Formula	System	Theory	Remark	Result
V_O–H complex near the a-Al₂O₃/a-InGa₃Zn₂O₈ interface	5.2 Å into the amorphous Al2O3 from interface 1	DFT-r2SCAN	one site in one model; a lower structure may be missing; the passivant doesn't stay bonded at the defect; not checked against measurements	energy required to remove the H atom to a free neutral atom at fixed defect charge +2 1.48 eV; E_bind of H (isolated-atom reference, positive = stable against loss of the atom), EF at the amorphous InGa₃Zn₂O₈ VBM 4.51 eV; E_bind of H (isolated-atom reference, positive = stable against loss of the atom), EF at mid-gap of amorphous InGa₃Zn₂O₈ 3.66 eV
V_O + H near the interface of a-SiO₂ on a-InGaZnO₄ (model 2)	1.3 Å into the amorphous InGaZnO4 from interface 2	HISS	one site in one model; the passivant doesn't stay bonded at the defect; its depth differs with its charge; not checked against measurements	binding energy of H relative to a free H atom (positive if bound), Fermi level at the CBM of amorphous InGaZnO₄ 2.68 eV